Calculated properties

Calculations on Hg3ZnI4 (space group P-1) with r²SCAN+D4 yield a net magnetic moment of 0.0 μB/atom.
Calculations on Sr2Cu(OH)6 (space group P21/c) with HSE06 yield a theoretical least direct gap of 4.43 eV.